the reaction Mo((CH3)3CN)2(N(CH3)2)2(g) + 2 SiH3CH3(g) → MoSi2(s) + 2 CH3C(CH2)CH3(g) + 2/3 CH2CCH2(g) + 2 CH3NCH2(g) + 20/3 H2(g) + N2(g) | ωB97M(2) with measured sublimation enthalpies and rev-vdW-DF2's formation energy of the solid (remark: the same calculation in ωB97M-V missed its lab check) | Δ$_{r}$H(298 K): 3.40 eV